First-principles data

We ran phonons at Γ and the response to a field (r2SCAN) on ordered PtSe0.2S0.8 [P42/m, no. 84] (temperature: 600, bands: hse06, carriers: holes, doping: 19) and found that its static dielectric constant used in AMSET is 14.2 and its polar phonon effective energy ħω_eff is 15 meV.

We ran phonons at Γ and the response to a field (r2SCAN+rVV10) on TaCu2TlTe4 [C2, no. 5] (temperature: 600, bands: hse06, carriers: holes, doping: 19) and found that its static dielectric constant used in AMSET is 14.3 and its polar phonon effective energy ħω_eff is 6 meV.

We ran phonons at Γ and the response to a field (r2SCAN) on BiLiSe2 [R-3m, no. 166] (temperature: 300, bands: hse06, carriers: holes, doping: 19) and found that its static dielectric constant used in AMSET is 141.2 and its polar phonon effective energy ħω_eff is 27 meV.

When kesterite copper zinc germanium sulfide [I-4, no. 82] is calculated with phonons at Γ and the response to a field (r2SCAN), the static dielectric constant used in AMSET is 10.4 and the polar phonon effective energy ħω_eff is 39 meV.

We ran phonons at Γ and the response to a field (r2SCAN+rVV10) on LaPb4KSe6 [I41/amd, no. 141] (temperature: 600, bands: hse06, carriers: holes, doping: 19) and found that its static dielectric constant used in AMSET is 82.6 and its polar phonon effective energy ħω_eff is 18 meV.

We ran phonons at Γ and the response to a field (r2SCAN+rVV10) on Sn3Co4LaSb9 [R3, no. 146] and found that its static dielectric constant used in AMSET is 55.3 and its polar phonon effective energy ħω_eff is 16 meV.

When GeSiTe3 [R-3] (temperature: 600, bands: hse06, carriers: electrons, doping: 19) is calculated with phonons at Γ and the response to a field (r2SCAN+rVV10), the static dielectric constant used in AMSET is 10.4 and the polar phonon effective energy ħω_eff is 25 meV.

We ran phonons at Γ and the response to a field (r2SCAN+rVV10) on HfI2 [P63/mmc, no. 194] (temperature: 600, bands: hse06, carriers: holes, doping: 19) and found that its static dielectric constant used in AMSET is 11.1 and its polar phonon effective energy ħω_eff is 22 meV.